Simulation summary

clean ruthenium (0001) surface, reaction F* + BF2* → BF3 (ligand's removal by a reducing agent's fragment; following BF3 → BF2* + F*; the grafted B is bonded to one Ru of the surface), A = 1.01 nm² per surface cell; transition-state theory on rev-vdW-DF2//r²SCAN+rVV10 (remark: not checked against measurements); log10 of the rate constant of crossing the barrier in s⁻¹ (100 °C): 9.6; log10 of the rate constant of crossing the barrier in s⁻¹ (200 °C): 10.2; log10 of the rate constant of crossing the barrier in s⁻¹ (300 °C): 10.6; log10 of the rate constant of crossing the barrier in s⁻¹ (400 °C): 10.8
θ-TaN(0001), with a full layer of NH in the places of the next N, adsorbed product of the step N-H* + HfCl4 → N-HfCl3* + HCl, adsorption density 1.12 nm⁻²; r²SCAN on r²SCAN+rVV10 geometries (remark: an idealized termination; the product may have lower forms); work function with the adsorbate: 5.82 eV
the reaction Ti(N(CH3)2)Cp(NH)* → Ti(N(CH3)2)CpN* + H* on N/Ti-terminated TiN(100); r²SCAN+rVV10//rev-vdW-DF2 (remark: the same calculation in rev-vdW-DF2 missed its lab check); activation barrier from the adsorbed reactant: 1.58 eV
the 180° domain wall on (010) in polar orthorhombic (Pca21) Hf0.5Zr0.5O2, with the tetragonal pattern reversed and the polar layers in register, which is locally Pbca, cations ordered in planes that alternate along c, at +1% biaxial strain across the polar axis; LDA on r²SCAN+rVV10 geometries (remark: not checked against measurements); wall energy: -18.1 mJ/m²; barrier for the whole wall to move one step (with oxygen staying in its cation tetrahedron): 572.0 mJ/m²
gaseous MeN=CH2, name: N-methylmethanimine; ωB97X-D3(BJ); zero-point energy: 1.871 eV; lowest harmonic wavenumber: 208 cm-1; highest harmonic wavenumber: 3164 cm-1
gaseous GePhCl3, name: trichloro(phenyl)germane; binary-encounter-Bethe (BEB) theory on Hartree-Fock orbitals with an ωB97M-V threshold (remark: not checked against measurements); electron-impact ionization rate coefficient (Maxwellian electrons, kT = 2 eV): 4.5e-16 m³/s; electron-impact ionization rate coefficient (Maxwellian electrons, kT = 3 eV): 4e-15 m³/s; electron-impact ionization rate coefficient (Maxwellian electrons, kT = 5 eV): 2.8e-14 m³/s; electron-impact ionization rate coefficient (Maxwellian electrons, kT = 10 eV): 1.5e-13 m³/s
sapphire (aluminium oxide), Gd_Al defect; r²SCAN with HSE06 band edges + a polaron self-interaction correction; zero phonon line (electron capture at charge +1): 6.84 eV; relaxation energy (electron capture at charge +1): 1.60 eV; mean phonon energy (electron capture at charge +1): 84 meV; lower bound on the Huang Rhys factor (electron capture at charge +1): 19.1; classical barrier to nonradiative capture (electron capture at charge +1): 4.30 eV; emission width at 300 K (electron capture at charge +1): 0.90 eV
α-ThSi2-type lanthanum disilicide, single-crystalline, specularity parameter p = 0, average over crystal orientations; PBEsol + a Boltzmann size-effect model (remark: not checked against measurements; its bulk resistivity comes from a calculation that missed its lab check); square-wire resistivity at 295 K (5 nm wide): 44.0 μΩ cm; square-wire resistivity at 295 K (10 nm wide): 31.7 μΩ cm; square-wire resistivity at 295 K (20 nm wide): 25.6 μΩ cm; square-wire resistivity at 295 K (50 nm wide): 22.2 μΩ cm
reaction Ni(CH3CH(CH2)NCHCHNCH(CH3)CH3)(iPr-dad)* → Ni(iPr-dad)* + CH3CH(CH2)NCHCHNCH(CH3)CH3* on Ni-terminated δ-Ni2Si(100) (axes b < a < c), iPr-dad: 1,4-diisopropyl-1,4-diazabutadiene; r²SCAN+rVV10//rev-vdW-DF2 (remark: this method puts whole depositions too far uphill); reaction energy (each species adsorbed separately): -0.80 eV
gas-phase dissociative ionization e⁻ + IrCp(CO)(NCMe) → Ir(CO)(NCMe)⁺ + Cp + 2 e⁻, NCMe: acetonitrile; r²SCAN-D4//ωB97X-D3(BJ) (remark: not checked against measurements); thermochemical threshold energy at 0 K: 10.42 eV
ε-cobalt monosilicide; PBEsol + Boltzmann transport (remark: the same calculation in r2SCAN missed its lab check); electron mean free path at 295 K, as ρλ over the phonon-limited resistivity: 15.1 nm; current-weighted electron mean free path at 295 K: 26.9 nm
Si(111), with one H on each top Si atom, then modified (added HCl: 5.2 per nm²), recoil ejection of SiCl3 from the surface, kick along the outward normal to the group SiCl3 as a whole, which has 1 Si-Si bond to the surface and whose Si lies 1.72 Å below the highest atom, 1.15 nm² cell at 0 K; r²SCAN molecular dynamics (remark: not checked against measurements); outward kinetic energy left to the SiCl3(SiH2) once it has escaped (estimated after a recoil of 6.102 eV): 0.24 eV
one adsorbed Ir atom on an Ti(0001) substrate; DFT (PBEsol) (remark: the same calculation in r2SCAN+rVV10 missed its lab check on metal adatoms; the program warned about an electronic state); adsorption energy from the free atom (negative if bound): -9.241 eV
gas-phase dissociation RhMe(CO)2⁺ → RhMe(CO)⁺ + CO; ωB97M-V//ωB97X-D3(BJ) (remark: not checked against measurements); dissociation energy at 0 K: 1.36 eV
H_i in a supercell of m-HfO2(010) between TiN(001) electrode slabs with an added 3.7 O per nm², at a depth of 2.7 Å into the electrode from interface 1, 9.4×10¹³ cm⁻²; DFT (PBEsol) (remark: one site in one model; only its sign was checked against measurements); shift of the electron barrier (positive if the effective work function rises): -0.02 eV
dimerized Ge(100)-(2×1) slab with one Ge–OH and one Ge–H bond per dimer (all Ge–OH on the same side of the row), band of the antisymmetric C-H stretch of CH3 bonded to N (the higher in wavenumber of 2 such; 3 modes per cell) at the reacting site after the step O-H* + Hf(NMe2)4 → O-Hf(NMe2)3* + HNMe2, in-plane cell area of 1.3 nm²; rev-vdW-DF2 (remark: the product may have lower forms); mean length of the stretching bonds: 1.102 Å